Calculated properties

Calculations on an S atom (in SH; bonded to H, and to Hf of the surface; accepting an H bond from O) of reacted H2S (split into SH (on Hf) and H (on O)) on bare, unpassivated amorphous HfO2 (areal coverage of 0.84 per square nanometer) with r²SCAN+rVV10 (remark: one small patch, and a learned potential made the glass; other products may be lower) yield a S–H bond length of 1.34 angstrom, a sulfur–hafnium bond distance to the surface of 2.48 angstrom, a hydrogen-bond distance to the H of the donor O–H group of 2.64 angstrom and a height along the surface normal, measured from the adsorbate-free slab's topmost heavy atom of 0.6 angstrom.